First-principles data

Formula; System; Method; Remark; Result
a-InGaO (In:Ga = 1:1); "Ga atom (bonded to 5 O; 3.80 Å from the defect) at interstitial H (charge -1; as H on metal; nearest metals Ga at 1.5 Å, Ga at 1.7 Å, Ga at 2.9 Å, In at 3.0 Å and In at 3.3 Å)"; r2SCAN meta-GGA; "such values missed their lab check; a learned potential made the glass; usually not the lowest form at this charge"; "quadrupole interaction constant C_Q of the ⁷¹Ga nucleus -15.0 MHz; electric field gradient asymmetry parameter 0.65"
a-GaZnO (Ga:Zn = 5:1); "Ga atom (bonded to 4 O and 1 H; to 4 O without the defect; 1.79 Å from the defect) at an O vacancy holding one H (charge -1; as H on metal; the missing O was bonded to 3 Ga; nearest metals Ga at 1.8 Å, Ga at 1.8 Å, Ga at 2.5 Å, Ga at 3.4 Å and Ga at 3.7 Å)"; LAK on r²SCAN geometries; "such values missed their lab check; a learned potential made the glass; metals trap two of the electrons"; quadrupole interaction constant C_Q of the ⁷¹Ga nucleus 18.2 MHz
a-InGaO (In:Ga = 1:2); "Ga atom (bonded to 4 O; 3.80 Å from the defect) at an O vacancy holding two H (charge +2; as one H on metal and a hydroxyl; the missing O was bonded to 1 In and 2 Ga; nearest metals Ga at 1.9 Å, In at 2.2 Å, Ga at 2.5 Å, Ga at 2.8 Å and Ga at 3.6 Å)"; r2SCAN meta-GGA; "such values missed their lab check; a learned potential made the glass"; "quadrupole interaction constant C_Q of the ⁷¹Ga nucleus 20.5 MHz; electric field gradient asymmetry parameter 0.57"
a-Ga2O3; "Ga atom (bonded to 5 O; 3.15 Å from the defect) at an O vacancy holding one H (charge -1; as H on metal; the missing O was bonded to 3 Ga; nearest metals Ga at 1.9 Å, Ga at 2.0 Å, Ga at 2.2 Å, Ga at 3.0 Å and Ga at 3.2 Å)"; r2SCAN meta-GGA; "such values missed their lab check; a learned potential made the glass; metals trap two of the electrons"; "quadrupole interaction constant C_Q of the ⁷¹Ga nucleus 15.8 MHz; electric field gradient asymmetry parameter 0.43"
amorphous In-Ga-Zn-O (In:Ga:Zn = 3:1:2); "Ga atom (with a share of the trapped electrons; neighbours O at 1.87, 1.88 and 1.98 Å; nearest metal In at 2.64 Å; 1.83 Å from the defect) at an O vacancy (charge 0; the missing O was bonded to 2 In, 1 Ga and 1 Zn; nearest metals In at 1.7 Å, Ga at 1.8 Å, In at 2.7 Å, Zn at 2.7 Å and Ga at 3.6 Å)"; r2SCAN meta-GGA; "such values missed their lab check; a learned potential made the glass"; "quadrupole interaction constant C_Q of the ⁷¹Ga nucleus -20.3 MHz; electric field gradient asymmetry parameter 0.48"
amorphous In-Ga oxide (In:Ga = 1:5); Ga atom (bonded to 4 O at 1.82 to 1.86 Å), defect-free, quenched sample 4; r²SCAN with semicore states; "such values missed their lab check; a learned potential made the glass"; quadrupole interaction constant C_Q of the ⁷¹Ga nucleus 29.5 MHz
amorphous In-Ga-Zn-O (In:Ga:Zn = 10:1:1); "Ga atom (bonded to 6 O; 3.44 Å from the defect) at an O vacancy (charge +2; the missing O was bonded to 4 In; nearest metals In at 2.0 Å, In at 2.2 Å, In at 2.3 Å, In at 2.3 Å and Ga at 3.4 Å)"; LAK on r²SCAN geometries; "such values missed their lab check; a learned potential made the glass"; quadrupole interaction constant C_Q of the ⁷¹Ga nucleus -8.4 MHz
amorphous In-Ga-Zn oxide (In:Ga:Zn = 4:2:3); "Ga atom (with a share of the trapped electrons; neighbours O at 1.84, 1.90 and 2.02 Å; nearest metal Zn at 2.50 Å; 1.49 Å from the defect) at an O vacancy (charge 0; the missing O was bonded to 1 In, 1 Ga and 2 Zn; nearest metals Ga at 1.5 Å, Zn at 1.7 Å, Zn at 2.1 Å, In at 2.4 Å and Zn at 3.4 Å)"; r2SCAN meta-GGA; "such values missed their lab check; a learned potential made the glass; the sign means little, as η is near 1"; "quadrupole interaction constant C_Q of the ⁷¹Ga nucleus 24.3 MHz; electric field gradient asymmetry parameter 0.86"
amorphous In-Ga-Zn-O (In:Ga:Zn = 1:2:1); "Ga atom (bonded to 4 O; 3.75 Å from the defect) at an O vacancy (charge 0; the missing O was bonded to 1 In and 2 Ga; nearest metals Ga at 1.6 Å, In at 1.9 Å, Ga at 2.4 Å, Zn at 2.8 Å and In at 3.6 Å)"; LAK on r²SCAN geometries; "such values missed their lab check; a learned potential made the glass"; quadrupole interaction constant C_Q of the ⁷¹Ga nucleus 17.9 MHz
a-GaZnO (Ga:Zn = 2:1); "Ga atom (bonded to 4 O; 2.94 Å from the defect) at an O vacancy holding one H (charge -1; as H on metal; the missing O was bonded to 2 Ga and 1 Zn; nearest metals Ga at 1.4 Å, Zn at 1.8 Å, Ga at 2.2 Å, Ga at 3.1 Å and Ga at 3.2 Å)"; r2SCAN meta-GGA; "such values missed their lab check; a learned potential made the glass; metals trap two of the electrons"; "quadrupole interaction constant C_Q of the ⁷¹Ga nucleus -9.2 MHz; electric field gradient asymmetry parameter 0.43"
amorphous In-Ga-Zn-O (In:Ga:Zn = 1:4:1); "Ga atom (bonded to 4 O; 2.61 Å from the defect) at interstitial H (charge -1; as H on metal; nearest metals Ga at 1.5 Å, Ga at 2.6 Å, Ga at 2.6 Å, In at 2.9 Å and Zn at 3.2 Å)"; LAK on r²SCAN geometries; "such values missed their lab check; a learned potential made the glass; usually not the lowest form at this charge; includes a lasting rearrangement of the glass"; quadrupole interaction constant C_Q of the ⁷¹Ga nucleus 14.6 MHz
amorphous In-Ga-Zn-O (In:Ga:Zn = 2:3:1); "Ga atom (bonded to 5 O; to 4 O without the defect; 2.72 Å from the defect) at interstitial H (charge +1; as a hydroxyl; nearest metals Ga at 2.4 Å, Ga at 2.7 Å, Ga at 2.7 Å, Ga at 3.4 Å and In at 3.5 Å)"; r2SCAN meta-GGA; "such values missed their lab check; a learned potential made the glass"; "quadrupole interaction constant C_Q of the ⁷¹Ga nucleus 24.2 MHz; electric field gradient asymmetry parameter 0.23"